When VP2S6 [#1] is calculated with r²SCAN+rVV10, the electron effective mass is 2.00 m_0.

We ran r²SCAN+U on Ni3TeO6 [#146] and found that its electron effective mass is 0.40 m_0.

We ran r²SCAN+U+rVV10 on Rb2MnSnCl6 [#225] and found that its electron effective mass is 0.55 m_0.

When YNbO2(SeO3)2 [#64] is calculated with r2SCAN meta-GGA, the electron effective mass is 2.60 m_0.

When C6H4ClIO [#14] is calculated with r²SCAN+rVV10, the electron effective mass is 4.90 m_0.

We ran r²SCAN+U on Tl3CrF6 [P21/c] and found that its electron effective mass is 0.65 m_0.

When Ba3Ir(CN)3 [#176] is calculated with r2SCAN meta-GGA, the electron effective mass is 0.64 m_0.

We ran r²SCAN+rVV10 on C13H15NO4 [#2] and found that its electron effective mass is 14.00 m_0.